Formula & Theory & Remark & Minimum energy thermochemically required for the reaction at 0 K [eV] \\
\hline
electron-impact ion-pair formation from gas-phase GeH2(OH2) producing GeH2⁻ and H2O⁺ & CCSD(T)//ωB97X-D3(BJ) & not checked against measurements & 11.92 \\